* antimony telluride, Te recoil, tetradymite structure, PKA bonded to 3 Sb, 140-atom supercell at 0 K, r2SCAN+rVV10 lattice, recoil along [0.09 0.91 -1 0.08], 16° from the nearest bond direction, impact parameter 0.8 Å with the Sb atom 2.9 Å ahead, single trajectory at 17.2 eV recoil energy: r²SCAN molecular dynamics recoil atom kinetic energy after 880.59 fs 0.04 eV
* anatase polymorph of TiO2 with substitution of 1 Ti by In and 1 O by F in every 16 formula units, energetically preferred among sampled configurations, mechanically free: HSE06 on r²SCAN+rVV10 geometries (remark: the same calculation in r2SCAN+rVV10 missed its lab check; these methods wrongly put other TiO2 phases below rutile) total energy referenced to the rutile polymorph -71.0 meV per formula unit
* wurtzite GaN with Fe on 4.17% of the cation sites, stress-free, one quasi-random Ga46Fe2N48 cell, lowest unconstrained path found for polarization reversal in 48 formula units: r2SCAN meta-GGA (remark: not checked against measurements) energy barrier to polarisation reversal, ΔEb 117.1 meV per formula unit
* Si(OEt)4 adsorbed on Si0.5Ge0.5(100), with OH on each dimer's Si and H on its Ge, on alternate sides of the row, molecular adsorbate, areal density 0.82 nm⁻²: r²SCAN+rVV10 (remark: one random arrangement of the alloy) surface distortion energy 0.11 eV, adsorbate contribution to the deformation energy 0.16 eV, interaction energy between the distorted adsorbate and distorted surface -1.28 eV, ΔEc,nl on adsorption (nonlocal dispersion term) -0.51 eV
* monoclinic HfO2(001) slab supported on non-crystalline SiO2, O atom (bonded to 4 Hf at 2.11 to 2.32 Å; 2.5 Å from the defect's centre; 2.5 Å into the monoclinic HfO2 from the interface) at an O vacancy (charge 0; 3.5 Å into the monoclinic HfO2 from the interface) in a stack: HSE06 ΔSCF (remark: atoms' shifts narrowly missed their lab check; one small model of the interface) O 1s core-electron binding energy (CEBE) minus its mean inside the monoclinic HfO2 without the defect 0.64 eV
* α-quartz SiO2(0001) hydroxylated with 9.7 geminal silanols per square nanometre, reaction O-H* + AlMe3 → O-AlMe2* + CH4 (first ligand exchange), slab model with a 1.44 nm² lateral cell: ωB97M-V//r²SCAN+rVV10 (remark: r2SCAN+rVV10 missed its lab check on barriers) activation energy with respect to the adsorbed reactant 0.80 eV, transition state energy with respect to the isolated reactants -0.19 eV, reverse barrier from the adsorbed products 1.96 eV, overall kinetic barrier for reaction and desorption (largest cumulative climb between any state and a later one) 0.80 eV
* gas-phase DEA channel yielding allyl⁻ and Rh(CO)2 from Rh(allyl)(CO)2: CCSD(T)//ωB97X-D3(BJ) (remark: not checked against measurements) thermochemical onset at 0 K 3.01 eV
* a-GaZnO (Ga:Zn = 1:2), O atom (neighbours Zn at 1.92 Å (which has 3 O), Zn at 1.98 Å (4 O), Zn at 1.99 Å (4 O), Zn at 2.04 Å (4 O)), undefected host, quenched structure no. 7, broadening width 1 eV, energies corrected to reproduce the experimental peak in ZnO: r²SCAN with half a core hole (remark: not checked against measurements; a learned potential made the glass) O K-edge σ_abs at peak 1 of 2 1.44 Mb, σ_abs at O K-edge peak 2 of 2 0.66 Mb
* calcium-doped Hf0.75Zr0.25O2, antipolar orthorhombic phase (Pbca), 6.25% of cation sites doped, 3.12% of oxygen sites vacant as compensation, stress-free, Hf23Zr7Ca2O62 SQS supercell, one configuration: r²SCAN+rVV10 Bader charge of Ca (average) 1.59 e, Bader charge of Hf (average) 2.72 e, Bader charge of Zr (average) 2.68 e, Bader charge of O (average) -1.36 e
* monoclinic hafnium oxide, O-Nb pair (O_i–Nb_Hf), charge 0, spin 1/2, about C1 symmetry, nucleus: Hf with 8 O at 2.04 to 2.36 Å, 2.18 Å from the atom with the most spin: PBEsol on HSE06 geometries (remark: this charge is never the stable one) local spin population from Voronoi analysis -0.009 electrons
* a single Pt adatom on bare RuO2(110): RPBE (remark: the same calculation in r2SCAN+rVV10 missed its lab check on barriers; the slab's magnetism may be an artefact) adatom migration barrier for hopping in the most favorable direction 0.733 eV, activation energy for adatom hopping in the second easiest direction 0.972 eV
* 1.5% biaxially tensile-strained SiO2/Si(001) stack, Si atom (bonded to 4 Si at 2.36 to 2.63 Å; 2.1 Å from the defect's centre; 3.4 Å into the Si from the interface) at a Si vacancy (charge -1; spin moment 1 μB; 2.1 Å into the Si from the interface) in a stack: r²SCAN ΔSCF on HSE06 geometries (remark: atoms' shifts narrowly missed their lab check; one small model of the interface; the mean of any spin-split line; atoms move off their sites; the frozen core made Si's shifts 12% too large in test molecules) binding-energy shift of the Si 2p photoemission line from its mean position in the defect-free Si interior -0.87 eV
* orthorhombic Hf0.5Zr0.5O2(100) on amorphous SiO2, Hf atom (bonded to 1 H at 1.90 Å and 7 O at 2.02 to 2.54 Å; bonded to the added H; 0.8 Å into the orthorhombic Hf0.5Zr0.5O2 from the interface) at an O vacancy with added 2 H (charge 0; 0.9 Å into the orthorhombic Hf0.5Zr0.5O2 from the interface) in a stack: PBEsol ΔSCF on HSE06 geometries (remark: atoms' shifts narrowly missed their lab check; one small model of the interface; the alloy is an ordered stand-in; the frozen core made Hf's shifts 21% too large in test molecules) ΔEB(Hf 4f) relative to the mean defect-free o-Hf0.5Zr0.5O2 line 0.30 eV, ΔEIS(Hf 4f) relative to the mean line in defect-free o-Hf0.5Zr0.5O2 0.27 eV, final-state contribution to the Hf 4f core-level shift relative to the average line inside defect-free orthorhombic Hf0.5Zr0.5O2 0.03 eV
* a-GaZnO (Ga:Zn = 1:1), Ga atom (with a share of the trapped electrons; neighbours O at 1.94, 1.95 and 1.95 Å; nearest metal Zn at 2.35 Å; 2.52 Å from the defect) at interstitial H (charge -1; as a hydroxyl; nearest metals Ga at 2.5 Å, Zn at 2.6 Å, Zn at 2.7 Å, Ga at 2.7 Å and Ga at 3.6 Å): r²SCAN ΔSCF (remark: not checked against measurements; a learned potential made the glass; metals trap two of the electrons; includes a lasting rearrangement of the glass; without the cell's charged background, about 0.2 eV higher per unit of positive charge) Ga 2p core-level binding energy shift relative to the Ga average in the defect-free film -0.13 eV
* the reaction SiH4* → SiH3* + H* on Ru(10-15) precovered with 8.9 O per nm², 1.35 nm² cell: r²SCAN+rVV10//rev-vdW-DF2 (remark: the same calculation in rev-vdW-DF2 missed its lab check on clean surfaces' barriers; the layer rearranges into a higher form than its reference, and a lower one may exist; it may split as it lands; the search may have missed a lower arrangement of the layer; the saddle is mainly another motion than the bond's breaking) Ea from the adsorbed reactant 0.24 eV
* the third transition state in the aqueous cleavage of the Sc-O bond of Sc(OH)2(H2O)-OSc(OH)2(H2O) (a cluster model of Sc2O3) by H2O2 (keeping its O-O bond), 3 further explicit waters, etchant at 1 mol/L, a path on which the metal first binds the new group; at this point: Sc-O breaks: B3LYP-D4/C-PCM Sc–O distance to the leaving group 3.010 Å, imaginary frequency magnitude 87 cm^-1
* freestanding (101)-oriented ZrO2 thin film 4 cation layers thick, cut from the ferroelectric orthorhombic Pca2_1 phase, polar along c, added OH⁻/H⁺ ion pairs at 1 per 37 Å² cell, anion on the positive face and cation on the negative: one-shot HSE06 on r²SCAN+rVV10 orbitals and geometries (remark: not checked against measurements; the bare film is only metastable) adsorption energy ΔE_ads of H2O on the bare slab, normalized per pair of surface charges added (negative if stabilizing) -2.283 eV
* clean anatase TiO2(101) surface, Cl atom (bonded to Ta, and to Ti of the surface; one of 2 alike) of intact adsorbed TaCl5, θ = 0.86 nm⁻²: HSE06 ΔSCF on r²SCAN+rVV10 geometries (remark: not checked against measurements) core-level Cl 2p3/2 binding-energy shift relative to Cl bonded to Ta in gaseous TaCl5, a mean over 5 such atoms -1.95 eV
* W diffusion in bulk Rh: RPBE (remark: the same calculation in r2SCAN missed its lab check) overall diffusion activation energy (migration plus any defect formation) 3.90 eV
* amorphous InGa3Zn2O8 capped with amorphous HfO2, interstitial H (charge +1; 5.7 Å into the amorphous HfO2 from the interface; nearest its centre are H at 0.0 Å, O at 1.0 Å and O at 1.8 Å) in a stack: PBEsol on HSE06 geometries (remark: atoms' shifts narrowly missed their lab check; one small model of the interface; includes a wider rearrangement of the stack) initial-state Hf 4f BE with the defect minus that without it, for one atom 3.3 Å from the defect center 0.10 eV, initial-state O 1s BE with the defect minus that without it, for one atom 3.5 Å from the defect center 0.15 eV, initial-state O 1s BE with the defect minus that without it, for one atom 3.6 Å from the defect center 0.00 eV, initial-state O 1s BE with the defect minus that without it, for one atom 3.7 Å from the defect center 0.26 eV
* TaSi2 (P6222), interstitial B, most stable site, B next to 4 Si and 4 Ta, B taken from B2H6 with release of H2: r²SCAN+rVV10 on rescaled r²SCAN geometries (remark: not checked against measurements) solution energy without ZPE correction 1.63 eV, heat of solution with the ZPE correction calculated in r2SCAN 1.30 eV
* reaction BCl2(NC4H8)(g) + e⁻ → BCl(NC4H8)⁺(g) + Cl⁻(g) + e⁻, ligand: pyrrolidino: CCSD(T)//ωB97X-D3(BJ) (remark: not checked against measurements) thermochemical onset at 0 K 7.90 eV
* amorphous Ga-Zn oxide (Ga:Zn = 5:1), O atom (bonded to 2 Ga and 1 Zn; 2.30 Å from the defect) at an O vacancy with one H 4.0 Å away (charge +1; as H on metal; the missing O was bonded to 3 Ga; the metals nearest to the vacant site are Ga at 1.7 Å, Ga at 2.1 Å, Ga at 2.4 Å, Ga at 3.0 Å and Ga at 3.4 Å): LAK on r²SCAN geometries (remark: such values missed their lab check; a learned potential made the glass; includes a lasting rearrangement of the glass) C_Q(¹⁷O) 5.90 MHz
* gas-phase oxidative addition CuCp + H2O → CuHCp(OH): transition-state theory with Eckart tunneling on CCSD(T)//ωB97X-D3(BJ) (remark: the same calculation in ωB97M-V missed its lab check on rates; may be far slower at low pressure; its basis overbinds saddles with such heavy atoms, so the barrier is probably too low) log₁₀ of the second-order rate constant (cm³ molecule⁻¹ s⁻¹) in the infinite-pressure limit at 100 °C -20.5, log₁₀ of the second-order rate constant (cm³ molecule⁻¹ s⁻¹) in the infinite-pressure limit at 200 °C -18.8, log₁₀ of the second-order rate constant (cm³ molecule⁻¹ s⁻¹) in the infinite-pressure limit at 300 °C -17.6, log₁₀ of the second-order rate constant (cm³ molecule⁻¹ s⁻¹) in the infinite-pressure limit at 400 °C -16.8
* a-Al2O3 with OH coverage of 7.2 nm⁻², N atom (in C16H41N4Ta; bonded to 2 C and Ta) of reacted Ta(NtBu)(NEt2)3 (turned into C16H41N4Ta (with H2 from the slab, on O)), θ = 0.45 nm⁻²: HSE06 ΔSCF on r²SCAN+rVV10 geometries (remark: its lab check passed, but had no case like this; one small patch, and a learned potential made the glass; the surface is metastable, as it has a lower form; other products may be lower) N 1s binding energy (referenced to the vacuum level of the adsorbate-free surface, calibrated to one measured line) 403.62 eV
* a-InZnO (In:Zn = 1:5), O atom (neighbours Zn at 1.94 Å (which has 4 O), Zn at 1.95 Å (4 O), Zn at 2.02 Å (4 O), In at 2.23 Å (6 O); 3.99 Å from the defect) at an O vacancy (charge 0; the missing O was bonded to 2 In and 2 Zn; nearest metals In at 1.2 Å, Zn at 2.0 Å, In at 2.5 Å, Zn at 2.7 Å and Zn at 3.6 Å), spectrum broadened by 1 eV, photon energies calibrated using the experimental ZnO peak: r²SCAN with half a core hole (remark: such values missed their lab check; a learned potential made the glass) photon energy at which the O K-edge absorption cross section first reaches 0.25 Mb 531.89 eV, centroid energy of the O K-edge absorption spectrum between 528 and 548 eV 538.75 eV, O K-edge XANES peak energy (peak 1 of 3) 534.7 eV, O K-edge absorption peak energy (2nd of 3 peaks) 537.6 eV, energy of the 3rd of 3 peaks in the O K-edge XAS spectrum 544.2 eV
* cubic yttrium oxide, Bi atom occupying an Y lattice site, 6-coordinate Y site, mean Y–O bond length 2.28 Å, spin-only moments 1 μB (charge -1) and 0 μB (charge -2), charge -1 in a higher-lying local minimum: HISS (remark: one charge is never the lowest (negative U); the host also self-traps holes; such values missed their lab check) emission bandwidth at 0 K for hole capture by a center of charge -2 0.46 eV
* Ge(100)-(2×1), with one Br on each dimer atom, etch step (*Ge)2(*GeBr)GeBr + Br(g) → Ge-Br-Ge, with the radical bridging the two atoms whose bond has parted (Br• breaking the Ge-Ge dimer bond), 1.28 nm² cell: HSE06-D3(BJ)//r²SCAN+rVV10 (remark: not checked against measurements; without the halogen atom's spin-orbit coupling) energy of the product relative to the separated reactants -0.88 eV
* C diffusion along the coherent interface of Ir(111) with Ru(0001), heterointerface cell of 1:1 surface cells at 0°, Ru lattice strained to fit by 0.5% and 0.5%: DFT (PBEsol) (remark: the same calculation in r2SCAN missed its lab check; an idealized interface) activation energy Q for diffusion parallel to [-101], incl. any defect formation 1.44 eV, activation energy Q for diffusion parallel to [1-21], incl. any defect formation 1.44 eV, activation energy difference relative to bulk diffusion, along the easiest direction -0.30 eV, segregation-corrected activation energy difference, Qgb + E_seg − Q_bulk (easiest direction) -0.77 eV
* H-terminated Si(100)-(2×1) (one H per dimer atom), etch step Br2(g) → Br (on a further Si) + Br (on a further Si), with the surface's Si-Si parted, and Si-H formed (the first reaction of Br2 near the Si-Si back bond of (*Si)SiBr3; once the site has reacted with 2 HBr), simulation box with 1.18 nm² in-plane area: r²SCAN+rVV10 (remark: its k-points omit Γ, so the gap may be too wide) E_HOMO − E_vac of the slab before reaction -5.54 eV, LUMO level of the slab before the etch step (E_vac = 0) -3.74 eV
* encounter complex of RhCl(PF3)2 and HN(CH3)2 in the gas-phase protolysis yielding Rh(N(CH3)2)(PF3)2 and HCl, spin singlet: ωB97X-D3(BJ) entropy with respect to the infinitely separated reactants (298 K, 1 bar) -182.0 J/(mol K), net charge of the first reactant fragment from Hirshfeld population analysis -0.23 e
* a-InZnO (In:Zn = 5:1), O atom (bonded to 3 In at 2.05 to 2.10 Å), non-defective cell, melt-quench realization 7: r²SCAN with semicore states (remark: such values missed their lab check; a learned potential made the glass) C_Q(¹⁷O) 4.57 MHz